First-principles data

## molybdenite (MoS2) in P6_3/mmc, No. 194, Ce_Mo, Δμ_i = 0 for all elements, relative to the elemental phases
r²SCAN+rVV10 with HSE06 band edges results
remark: not checked against measurements
defect formation enthalpy with the Fermi energy at midgap: 0.54 eV
defect charge state q (E_F at midgap): -1 e

## NiSi in Pnma, No. 62, MnP-type, b < a < c, uniaxial tension along [101], all other stress components relaxed
r²SCAN results
remark: past the peak, where the crystal may have given way
volumetric strain at a tensile strain of 4.1%: 1.2 %

## removal of one neutral chlorine atom from WClBr2⁺ in vacuum to leave WBr2⁺
ωB97M-V//ωB97X-D3(BJ) results
remark: not checked against measurements; a ground state's spin is unsure
ΔE of dissociation at 0 K: 4.22 eV

## gaseous AsO, name: arsenic monoxide
binary-encounter-Bethe (BEB) theory on Hartree-Fock orbitals with an ωB97M-V threshold results
remark: not checked against measurements
electron-impact total ionization cross section (TICS) at 10 eV: 0.186 Å²
electron-impact total ionization cross section (TICS) at 12 eV: 0.465 Å²
electron-impact total ionization cross section (TICS) at 15 eV: 0.998 Å²
electron-impact total ionization cross section (TICS) at 20 eV: 2.03 Å²
electron-impact total ionization cross section (TICS) at 30 eV: 3.49 Å²
electron-impact total ionization cross section (TICS) at 50 eV: 4.59 Å²